We ran HSE06 on ordered Ba₀.₂₅Sr₀.₅Ca₀.₂₅MgCoGe₂ (I4/mmm) and found that its density of states within about 0.4 eV of the Fermi level is 0.396 states/eV per atom.
When HgAgLiSiTe₄ (Pc) is calculated with SevenNet-l3i5 (machine-learned potential), the volume is 31.9 Å³/atom.
When SnPb₂O₄ (I4/mmm) (pressure: 3 GPa) is calculated with vdW-DF-cx, the mean electron effective mass is 0.31 m_e.
We ran MACE-MPA-0 (machine-learned potential) on CoPt2Ni9 (P4/mmm) and found that its bulk modulus is 219 GPa.
When Zr₂Hf₃N₄ (C2/m) is calculated with r2SCAN, the volume is 13.0 Å³/atom.
We ran r2SCAN on PtAgSr₆ (P3̄) and found that its density of states within about 0.4 eV of the Fermi level is 0.760 states/eV per atom and its energy relative to the R-3 order is 9.431 meV/atom.
We ran PBEsol on ordered LuTe₀.₅S₀.₅ (R3̄m) and found that its density is 9.474 g/cm³, its mean distance to the nearest neighbour is 2.731 Å, its lattice constant a is 3.934 Å, its lattice constant c is 19.99 Å and its mean distance from the Lu site to its 3 nearest neighbours is 2.632 Å.
When SrTeWO₆ (P3) is calculated with r2SCAN, the density is 6.033 g/cm³, the lattice constant a is 5.599 Å, the lattice constant c is 5.019 Å and the mean distance from the Sr site to its 6 nearest neighbours is 2.577 Å.
We ran HSE06 on Pb₂SrTe₃ (P3̄m1) and found that its volume is 35.8 Å³/atom.
When Zn₂PbO₃ (Immm) is calculated with LDA (remark: doubtful), the hole mass (harmonic mean over directions) is 0.913 m_e.
When SnAgSr (P6̄2m) is calculated with HSE12s, the density of states within about 0.2 eV of the Fermi level is 0.383 states/eV per atom.
When LaCu₃As₂ (P3̄m1) is calculated with r2SCAN, the reflectance at 589 nm is 48.98 %, the refractive index at 589 nm is 3.832, the extinction coefficient at 589 nm is 2.588, the refractive index at 193 nm is 1.823 and the extinction coefficient at 193 nm is 1.986.